DFT results

| Formula | Space group | Method | Lowest Γ-point optical phonon frequency (r2SCAN, negative if imaginary) [cm^-1] | Highest Γ-point phonon frequency without LO-TO splitting (r2SCAN) [cm^-1] | Lowest cell-doubling phonon frequency (r2SCAN, negative if imaginary) [cm^-1] | Largest imaginary phonon frequency (r2SCAN, given as negative, 0 if none) [cm^-1] | Highest phonon frequency calculated with r2SCAN [cm^-1] | Mode-averaged phonon frequency ω_avg from the r2SCAN meta-GGA [cm^-1] |
|---|---|---|---|---|---|---|---|---|
| trigonal Hf1 N1 Ta1 | #156 | r2SCAN, harmonic | 106 | 530 | 75 | 0 | 562 | 273 |